Within ωB97M-V//ωB97X-D3(BJ), gaseous MnI(CO)3 (name: tricarbonyliodomanganese) is found to have a weight of Mn-centered 3d orbitals in the relaxed anion's excess-electron orbital of 62 %, a weight of C-centered 2p orbitals in the relaxed anion's excess-electron orbital of 14 %, a weight of C-centered 2s orbitals in the relaxed anion's excess-electron orbital of 8 %, a weight of O-centered 2p orbitals in the relaxed anion's excess-electron orbital of 6 %, a weight of I-centered 5p orbitals in the relaxed anion's excess-electron orbital of 6 % and an excess-electron orbital weight outside the occupied free-atom shells (relaxed anion) of 5 %.

gaseous Mn(CO)4 (name: tetracarbonylmanganese) was studied in ωB97M-V//ωB97X-D3(BJ), where its weight of Mn-centered 3d orbitals in the relaxed anion's excess-electron orbital equals 42 %, its weight of C-centered 2p orbitals in the relaxed anion's excess-electron orbital equals 30 %, its weight of O-centered 2p orbitals in the relaxed anion's excess-electron orbital equals 14 %, its weight of C-centered 2s orbitals in the relaxed anion's excess-electron orbital equals 5 %, its excess-electron orbital weight outside the occupied free-atom shells (relaxed anion) equals 5 % and its RMS radius of the excess-electron orbital in the relaxed anion equals 1.8 Å.